Calculated properties

formula; space group; system; method; valence band maximum below the vacuum level [eV]
CuTlS; P4/nmm; two-dimensional crystal, 2-layer-thick film; r²SCAN+rVV10; 3.22
zinc tungsten oxide; P2_1/c; (0 0 1) slab, 10.3 Å slab; GGA-PBEsol; 7.26
In2CuSe3Cl; Cm; (0 1 0) slab, 6.1 Å slab; GGA-PBEsol; 5.40
alpha-ruthenium tetraphosphide; P2_1/c; (0 1 0) slab, 7.0 Å slab; r²SCAN+rVV10; 5.32
NbTl2CsTe4; I-42m; (0 0 1) slab, 18.0 Å slab; GGA-PBEsol; 5.15
AgLaSrSTe2; Cmcm; (0 1 0) slab, 21.6 Å slab; r²SCAN+D3(BJ)-ATM; 3.97
ordered In0.5Ga0.5Te; I4/mcm; (1 0 1) slab, 7.8 Å slab; GGA-PBEsol; 4.30
BiInCsH; P3m1; (11-20) slab, 7.1 Å slab; r²SCAN; 3.68